First-principles data

Within MACE-MPA-0 (machine-learned potential), HfZr2NbO8 in I-4, no. 82 (remark: without LO-TO splitting) is found to have a highest zone-center phonon frequency of 651 cm-1.
ordered CdS0.5Se0.5 in P3m1, no. 156 (+2.25% biaxial strain in (0001), no Poisson relaxation) was studied in SevenNet-l3i5 (machine-learned potential), where its lowest optical phonon at the zone centre (negative if imaginary) equals 41.43 cm⁻¹.
YbSi in Cmcm, no. 63 (under biaxial strain of +3% in the (100) plane) was studied in GGA-PBE, where its longest distance from Yb to its first shell of neighbours equals 3.993 Å and its strain normal to the (100) plane equals -1.901 %.
Within revPBE, Ti4HCl in P2/m, no. 10 is found to have a volume of 14.8 Å³/atom.